r2SCAN+rVV10 run on α-cristobalite SiO2(101) slab with 4.9 single Si–OH groups per square nanometer of surface, reaction Ge-O-H* + Ti(OMe)4 → Ge-O-Ti(OMe)3* + MeOH (next cycle's ligand exchange; following O-H* + GeCl4 → O-GeCl3* + HCl and then O-GeCl3* + H2O → O-GeCl2(OH)* + HCl and then O-GeCl2(OH)* + H2O → O-GeCl(OH)2* + HCl and then O-GeCl(OH)2* + H2O → O-Ge(OH)3* + HCl; the grafted Ge is bonded to one O of the surface), cell area 1.63 nm² (remark: charges from the smooth valence density) finished: net Bader charge of the reacting H at the TS = 0.64 e, net Bader charge of the reacting Ti at the TS = 2.25 e
r2SCAN+rVV10 run on bare α-Al2O3(1-102), etch step *OH + *OH → *O + H2O(g) (H2O forming from OH and a neighbouring OH; once the site has reacted with 2 HF), 1.22 nm² cell (remark: charges from the smooth valence density) finished: Bader charge on the reacting H in the TS = 0.68 e